According to r2SCAN meta-GGA, Y5IrZn4 (110) in P4/mmm (film thickness 7.4 Å) has an average nearest-neighbor distance of 2.975 Å, a separation of the film's two opposite outermost atomic planes of 5.033 Å and a smallest interatomic separation of 2.777 Å.
According to r2SCAN meta-GGA, Ca2Pd6Ga (001) in C2/m (film thickness 11.7 Å) has an average nearest-neighbor distance of 2.592 Å, a separation of the film's two opposite outermost atomic planes of 9.613 Å and a smallest interatomic separation of 2.462 Å.
According to r2SCAN meta-GGA, Mg3HfNi4 (110) in P4/mmm (film thickness 4.3 Å) has an average nearest-neighbor distance of 2.487 Å, a separation of the film's two opposite outermost atomic planes of 3.136 Å and a smallest interatomic separation of 2.451 Å.
At the r2SCAN meta-GGA level, La4RhPd (101) in P4/mcc (film thickness 9.5 Å) shows an average nearest-neighbor distance of 2.795 Å, a separation of the film's two opposite outermost atomic planes of 8.433 Å and a smallest interatomic separation of 2.497 Å.
At the r2SCAN meta-GGA level, Pd3ZnIn2 (101) in P4/mmm (film thickness 12.0 Å) shows an average nearest-neighbor distance of 2.657 Å, a separation of the film's two opposite outermost atomic planes of 11.19 Å and a smallest interatomic separation of 2.515 Å.
At the r2SCAN meta-GGA level, the (100) surface of La2PdO2 in I4/mmm (9.9 Å film) shows an average nearest-neighbor distance of 2.422 Å, a separation of the film's two opposite outermost atomic planes of 8.156 Å and a smallest interatomic separation of 2.240 Å.
At the DFT (PBEsol) level, a (100)-oriented film of Ba2Cu2O3 (~13 Å thick, indexed on the ordered crystal's axes, outermost Ba replaced by Ca) shows an average nearest-neighbor distance of 1.949 Å, a thickness t measured between outermost atomic centres of 9.959 Å and a distance from a substituted site to the nearest host atom in the film of 2.260 Å.
According to r2SCAN meta-GGA, NbRu5Si4 (101) in P4/mmm (film thickness 8.6 Å) has an average nearest-neighbor distance of 2.414 Å, a separation of the film's two opposite outermost atomic planes of 7.950 Å and a smallest interatomic separation of 2.355 Å.
At the DFT (PBEsol) level, Ca2Pd6Si (0001) in R-3m (film thickness 10.1 Å) shows an average nearest-neighbor distance of 2.445 Å, a separation of the film's two opposite outermost atomic planes of 7.872 Å and a smallest interatomic separation of 2.279 Å.
At the r2SCAN meta-GGA level, HfV2WN2 (110) in P4mm (film thickness 6.5 Å) shows an average nearest-neighbor distance of 2.051 Å, a separation of the film's two opposite outermost atomic planes of 4.683 Å and a smallest interatomic separation of 1.935 Å.
According to r2SCAN meta-GGA, YCuBC (100) in P4/nmm (film thickness 7.1 Å) has an average nearest-neighbor distance of 1.857 Å, a separation of the film's two opposite outermost atomic planes of 5.275 Å and a smallest interatomic separation of 1.407 Å.
According to DFT (PBEsol), MnFe2Ni3 (110) in Amm2 (film thickness 6.1 Å) has an average nearest-neighbor distance of 2.383 Å, a separation of the film's two opposite outermost atomic planes of 4.987 Å and a smallest interatomic separation of 2.292 Å.
At the HSE06 hybrid DFT level, strontium orthosilicate (100) in P2_1/m (film thickness 10.4 Å) shows an average nearest-neighbor distance of 1.852 Å, a separation of the film's two opposite outermost atomic planes of 9.553 Å and a smallest interatomic separation of 1.614 Å.
According to HSE06 hybrid DFT, Ra2GeO4 (001) in I4/mmm (film thickness 13.3 Å) has an average nearest-neighbor distance of 2.163 Å, a separation of the film's two opposite outermost atomic planes of 10.58 Å and a smallest interatomic separation of 1.829 Å.
According to HSE06 hybrid DFT, the (11-20) surface of MgZn3S3Se in P3m1 (7.8 Å film) has an average nearest-neighbor distance of 2.319 Å, a separation of the film's two opposite outermost atomic planes of 6.496 Å and a smallest interatomic separation of 2.250 Å.
At the HSE06 hybrid DFT level, the (11-20) surface of Rb2NaRhCl6 in P-3m1 (10.4 Å film) shows an average nearest-neighbor distance of 2.570 Å, a separation of the film's two opposite outermost atomic planes of 10.29 Å and a smallest interatomic separation of 2.334 Å.
According to r2SCAN meta-GGA, IrRh2Zn (100) in I4/mmm (film thickness 5.7 Å) has an average nearest-neighbor distance of 2.622 Å, a separation of the film's two opposite outermost atomic planes of 3.850 Å and a smallest interatomic separation of 2.603 Å.
According to DFT (PBEsol), a (110)-oriented film of MgY2Ag (roughly 10 Å in thickness, outermost Ag sites occupied by Cu) has an average nearest-neighbor distance of 2.979 Å, a thickness t measured between outermost atomic centres of 7.960 Å and a distance from a substituted site to the nearest host atom in the film of 2.808 Å.
At the r2SCAN meta-GGA level, Y7Pd2S2 (010) in Imm2 (film thickness 14.9 Å) shows an average nearest-neighbor distance of 2.814 Å, a separation of the film's two opposite outermost atomic planes of 13.59 Å and a smallest interatomic separation of 2.729 Å.
According to r2SCAN meta-GGA, HfGa2 (100) in Cmmm (film thickness 3.9 Å) has an average nearest-neighbor distance of 2.793 Å, a separation of the film's two opposite outermost atomic planes of 2.549 Å and a smallest interatomic separation of 2.714 Å.
According to r2SCAN meta-GGA, RbAlS2 (110) in Ama2 (film thickness 5.2 Å) has an average nearest-neighbor distance of 2.405 Å, a separation of the film's two opposite outermost atomic planes of 4.301 Å and a smallest interatomic separation of 2.077 Å.
According to DFT (PBEsol), a (110)-oriented film of RhPtPd2Ga2 (~7 Å thick, indexed on the ordered crystal's axes, outermost Ga replaced by Sn) has an average nearest-neighbor distance of 2.524 Å, a thickness t measured between outermost atomic centres of 6.512 Å and a distance from a substituted site to the nearest host atom in the film of 2.628 Å.
At the r2SCAN meta-GGA level, V3W (110) in Fm-3m (film thickness 10.6 Å) shows an average nearest-neighbor distance of 2.555 Å, a separation of the film's two opposite outermost atomic planes of 8.397 Å and a smallest interatomic separation of 2.518 Å.
At the r2SCAN meta-GGA level, Nb2Ru3In (110) in P4/mmm (film thickness 9.0 Å) shows an average nearest-neighbor distance of 2.617 Å, a separation of the film's two opposite outermost atomic planes of 7.566 Å and a smallest interatomic separation of 2.505 Å.